transition-state theory on optB88-vdW//r²SCAN+rVV10 predicts that the reaction O-H* + Ru(acac)3 → O-Ru(acac)2* + Hacac (Ru(acac)3 = tris(acetylacetonato)ruthenium) at a full inhibitor layer of (dimethylamino)trimethylsilane (bound by SiMe3(NMe2) + H* → SiC3H9* + C2H7N; 2.8 per nm²), less one molecule per cell, on amorphous SiO2 film surface with an areal OH density of 4.1/nm² (supercell area 1.45 nm², p_gas = 10 Pa) (remark: not checked against measurements; crowded by its periodic images; from a constrained structure, not a true saddle; one patch of a glass that a learned potential made; the slab has a lower form; the top may be a constrained point on the way into the layer; with estimated vibrations) has a log10 of the net rate per site in s⁻¹, ignoring competing reactions (150 °C) of -13.6, a log10 of the net rate per site in s⁻¹, ignoring competing reactions (250 °C) of -12.0 and a log10 of the net rate per site in s⁻¹, ignoring competing reactions (350 °C) of -10.8.